Computed values

The (001) surface of PdSb2 [Pa-3] (6.6 Å film) was studied in DFT-PBE, where its work function equals 4.5 eV.
Within DFT-r2SCAN, NiCoGe2 [Pmn21, No. 31] is found to have an electronic DOS in a window of about ±0.2 eV centered on the Fermi energy of 0.300 states/eV per atom.
ZrMg(11-20) [R-3m, No. 166] (9.1 Å thick film) was studied in DFT-PBEsol, where its surface energy σ equals 1.4 J m-2.
CoRh(11-20) [P-6m2, No. 187] (6.5 Å thick film) was studied in PET-OMat-S (machine-learned potential), where its surface energy σ equals 2.4 J m-2.
The (10-10) surface of Y2In [P63/mmc] (9.2 Å film) was studied in DFT-PBE, where its work function equals 3.0 eV.
Within PET-MAD-S 1.6 (machine-learned potential), BeGeAs2 [P3m1, No. 156] is found to have a bulk modulus B0 of 68 GPa.
AlIn2AsSb2(11-20) [P3m1, No. 156] (4.4 Å thick film) was studied in DFT-PBE (remark: doubtful: it includes the strain energy of another functional's geometry), where its surface energy σ equals 0.3 J m-2.
An atomically thin sheet of TiZnAs2S8 [C2, No. 5] (1 monolayer) was studied in DFT-r2SCAN, where its electron affinity (EA) equals 5.5 eV.